Calculated properties

Crystal & Case & Method & Remark & VBM depth below vacuum [eV] \\
\hline
CrMoO$_{6}$ & two-dimensional crystal, in-plane strain: -1%, biaxial & rSCAN & doubtful & 9.01 \\